r2SCAN+rVV10 gives a 6-layer WSe2 nanosheet in an AbA-BcB-CaC-AbA-BcB-CaC arrangement (sites labeled bottom to top, uppercase for anions and lowercase for cations) (remark: not checked against measurements) a per-interface interlayer cohesive energy of 21.93 meV Å⁻².